Calculations on the etch step *RuF + *F → RuF2(g) (the Ru is an adatom, and takes F from the terrace) on (0001) surface of ruthenium carrying 4.0 F per nm² on the terrace (A = 1.01 nm² per surface cell) with rev-vdW-DF2//r2SCAN+rVV10 (remark: not checked against measurements; the open-shell product is less sure) yield a ΔE_rxn including desorption of the products of 4.37 eV, a reaction energy of the product desorption step of 4.03 eV and a desorption energy of the gaseous product relative to its most stable adsorbed state found of 4.18 eV.
Calculations on the F_O defect in a-In-Ga-Zn-O with a cation ratio of In:Ga:Zn = 2:2:1 (EF = E_CBM, μ referenced to ½F2 and ½O2) with DD-PBE0 (remark: a learned potential made the glass; not checked against measurements; some sites trap no further electrons; some of its traps are shallow in r2SCAN, and may ionise in a larger cell) yield a standard deviation of the defect formation energy across sites (q = -1) of 0.44 eV.
Calculations on the initial uptake of bis(2,4-dimethylpentadienyl)ruthenium with no inhibitor on Si(100)-(2×1):H with one H per dimer atom versus amorphous SiO2 with 4.1 OH nm⁻² (at 10 Pa precursor) with transition-state theory on optB88-vdW//r2SCAN+rVV10 (no better than guessing on published processes) (remark: r2SCAN+rVV10 missed its lab check on sticking probabilities; first steps on ideal surfaces, not a film's selectivity; one patch of a glass that a learned potential made; the limits are for a further step that takes 1 s or no time; the slab has a lower form; this approach missed its lab check on selectivity; uptake on H-terminated Si may be too low; uptake on SiO2 is rough) yield a lower limit of the log10 uptake rate ratio (H-terminated Si/SiO2) at 150 °C of -14.1 and an upper bound on log₁₀[r_uptake(H-terminated Si)/r_uptake(SiO2)] at T = 150 °C of -8.1.
Calculations on V_Ga-H_i in InGaZnO4 (P2/m, #10) (no cation disorder, net spin moment per supercell 1 μB in charge state +1 and 0 μB in charge state 0) with HISS (remark: one charge is never the lowest (negative U)) yield a ΔQ in the one-dimensional configuration coordinate diagram (+1/0) of 3.13 amu^½ Å and a largest single-atom relaxation between charge states +1 and 0 of 0.16 Å.
With ωB97M-V/SMD//B3LYP-D4, we obtain for the reaction HF + Si(OSiH3)3(OP(O)(OH)2) → SiF(OSiH3)2(OP(O)(OH)2) + SiH3(OH) in water (1 M undissociated species in pure water, implicit solvent only) (remark: checked against only a few measurements; the continuum hydrates HF too weakly) a reaction free energy at 25 °C of -23.6 kJ/mol and a ΔE_rxn (electronic) of -15.3 kJ/mol.
Calculations on monolayer GaSe-type AlTe on a polar monolayer of α-In2Se3 (1×1 on 1×1 cells, the polar layer strained to fit, the polar layer's dipole away from GaSe-type AlTe, which lies on its sixfold side) with HSE06-D3(BJ) on r2SCAN+rVV10 geometries (remark: not checked against measurements) yield an electrostatic potential step ΔV (upper minus lower vacuum) of -1.131 V.
Calculations on HfCl4 adsorbed on a full inhibitor layer of diethyl disulfide (bound by Et2S2 → 2 C2H5S*; 2.7 per nm²) on W(110) (clean surface) (slab cell with a surface area of 1.48 nm²) with r2SCAN+rVV10 yield a smallest separation between an Hf atom of the molecule and an H atom of an inhibitor of 3.07 Å, an elevation of the precursor's Hf above the highest non-hydrogen atom of the undisturbed layer of 2.5 Å and a Q_Bader(adsorbate) of -0.07 e.
With r2SCAN on r2SCAN+rVV10 geometries, we obtain for a free-standing (0001) film of 12 cation layers cut from layered hexagonal (P63/mmc) AlN (hkl relative to a 3.3 Å × 3.3 Å × 4.1 Å cell, unpassivated) (remark: not checked against measurements) a surface energy σ (mean of both faces) of 0.96 J/m², a formation energy E_f with respect to bulk wurtzite (P63mc) of 315.4 meV per cation, an energy of the crystal that it was cut from relative to the bulk wurtzite (P63mc) phase of 221.8 meV per cation and an absolute vacuum-level difference between the two surfaces of 0.00 eV.
Calculations on the point defect Cu_Zr in monoclinic ZrO2 (charge +2, spin 3/2, about C1 symmetry, nucleus: O with 3 Zr at 2.08 to 2.18 Å and 1 O at 2.28 Å, 4.97 Å from the atom with the most spin) with PBEsol on HSE06 geometries (remark: a lower, rearranged state exists; the ground state is unsure) yield an isotropic hyperfine interaction with the oxygen-17 nucleus of -11.3 MHz, an anisotropic ¹⁷O hyperfine coupling constant b (A∥ = a + 2b) of -14.6 MHz, a ¹⁷O quadrupole coupling constant of -4.01 MHz and an integrated spin magnetization in the atom's Voronoi volume of 0.282 electrons.
With HSE06, we obtain for F on O's site next to F on O's site in monoclinic HfO2 (P21/c) (charge -1, spin 1/2, on the O site with 3 Hf at a mean 2.08 Å and the O site with 3 Hf at a mean 2.08 Å, about C1 symmetry, nucleus: Hf with 5 O at 2.05 to 2.60 Å and 1 F at 2.23 Å, with the most spin) (remark: hardly checked against measurements for such a metal; the orbital term is left out, and may be large; the isotropic part lacks core polarization) a ¹⁷⁷Hf principal hyperfine coupling constant (smallest in magnitude) of 125 MHz, an intermediate-magnitude principal value of the ¹⁷⁷Hf hyperfine tensor of 139 MHz and a hafnium-177 hyperfine interaction tensor eigenvalue farthest from zero of 149 MHz.
Calculations on the gas-phase dissociative ionization e⁻ + GeCl(OEt) → GeCl + OEt⁺ (rearranged) + 2 e⁻ with B2GP-PLYP-D3(BJ)//ωB97X-D3(BJ) (remark: not checked against measurements) yield an Eth (thermochemical, 0 K) of 10.28 eV.
With PBEsol ΔSCF on r2SCAN+rVV10 geometries, we obtain for a C atom (in a molecule with no bond to the surface; bonded to 2 H, O and C; C-O 1.44 Å, C-C 1.51 Å) of intact adsorbed (3-aminopropyl)triethoxysilane on amorphous SiO2 with 4.1 OH per nm² (coverage 0.69 per nm²) (remark: not checked against measurements; one small patch, and a learned potential made the glass; the surface is metastable, as it has a lower form) a core-level C 1s binding-energy shift (relative to C bonded to 2 H, O and C in gaseous APTES) of 0.05 eV.